{"compound": "Si vacancy near the interface of nitrided SiO₂ on the polar faces of 4H-SiC", "system": "1.3 Å into the 4H-SiC from interface 2, the C face, (000-1), of 4H-SiC against nitrided SiO2, at a site bonded to 2 C + 2 N", "method": "hybrid DFT (HSE06)", "remark": "one site in one model; includes a wider rearrangement of the stack; this method missed its lab check", "E(0/-1) − EV in terms of the 4H-SiC valence band edge [eV]": 2.20, "EC − ε(0/-1) of 4H-SiC [eV]": 0.94, "0/-1 trap level above the valence band edge of amorphous SiO₂ [eV]": 4.48, "separation between the amorphous SiO₂ conduction-band edge and the 0/-1 trap level, EC − Et [eV]": 2.99, "E(-1/-2) − EV in terms of the 4H-SiC valence band edge [eV]": 3.01, "EC − ε(-1/-2) of 4H-SiC [eV]": 0.13}